Within PBEsol, Fe₃Mn in Pm-3m is found to have a spin polarisation of the electronic states near the Fermi level of -27.55 %.
Ga₂MnSn₆ in P-62m was studied in r²SCAN (remark: not the ground state; doubtful), where its spin polarisation of the electronic states near the Fermi level equals -25.97 %.